In contact to diamond(100) by DFT (r2SCAN) => interfacial energy 4.13 J m⁻²
ScAs contact to AlN(000$\bar{1}$) by DFT (r2SCAN) => interfacial energy 1.95 J m⁻²